Calculations on hexagonal La2O2S (space group P-3m1) (+4.5% biaxial strain in the (0001) plane, other dimensions held) with DFT (LDA) yield a mh* (harmonic average over directions) of 1.620 m₀. Calculations on TaMoCS (space group P3m1, trigonal) with DFT-PBEsol yield a V/N of 12.6 Å^3/atom.